First-principles data

Q: What does EAM (force field) give for the (111) surface plane of ordered W₀.₅Mo₀.₅ (Fd-3m) (10.9 Å thick layer)?
A: The γ_surf is 3.30 J/m².

Task: estimate the MACE-MPA-0 (machine-learned potential) result for a neutral niobium-site vacancy (14-fold site) in intermetallic Nb₃Ni₂ (I4/mmm) (25-atom supercell, Nb-rich conditions).
Answer: formation energy E_f 2.64 eV